Compound & Symmetry & System & lab value & Method & Remark & Result \\
\hline
yttrium tetraboride (YB$_4$) & P4/mbm & substitutional Ta impurity at the Y site, 1 out of 8 & - & r2SCAN+SOC & doubtful: it includes the strain energy of another functional's geometry & energy of substitution 4.09 eV \\
MgLaPd$_2$Zn & I$\bar{4}$m2 & neutral vacant Mg site, periodic cell with 25 atoms & - & rev-vdW-DF2 & - & electronic DOS in a window of about ±0.4 eV centered on the Fermi energy 0.486 states/eV per atom \\
SrCaSi & P31m & Zn substituting for Si (next to 6 Ca and 3 Sr), 1 in 9 & - & DFT (PBEsol) & doubtful: the moment doesn't fit the electron count, so bands are partly filled on this k-mesh & calculated E$_{gap}$ (HOMO-LUMO) 0.000 eV \\
BeTe & F-43m & - & band gap 2.8 eV & hybrid DFT (HSE06) & - & calculated max. energy gap near E$_F$ 2.744 eV; calculated E$_{gap}$ (HOMO-LUMO) 2.744 eV \\
Ag3MnP2O8 & P-1 & neutral O vacancy (site 4 of 4), 42-atom cell & - & r2SCAN+rVV10 & - & total spin moment per cell 12 Bohr magnetons; max. atomic spin moment m$_s$ 3.522 Bohr magnetons \\
Pd$_6$Cu$_6$InSn$_2$ & C2/m & - & - & DFT (PBEsol) & - & electronic DOS in a window of about ±0.4 eV centered on the Fermi energy 0.398 states/eV per atom; mixing energy relative to Pd$_2$Cu$_2$Sn and Pd$_2$Cu$_2$In in the C2/m structure 1.589 meV atom⁻¹ \\
chalcopyrite CdGeP2 & I-42d & Pd substituting for Ge, 6.25% Pd & undoped CdGeP2 (chalcopyrite, I-42d): band gap 1.72 eV (298 K, direct) & hybrid DFT (HSE06) & - & calculated max. energy gap near E$_F$ 0.647 eV; total spin moment per cell 2 Bohr magnetons; max. atomic spin moment m$_s$ 0.496 Bohr magnetons \\
WMo$_2$Ge$_6$ & Immm & (010)-oriented surface, 12.3-Å-thick slab & - & hybrid DFT (HSE06) & - & WF 4.48 eV \\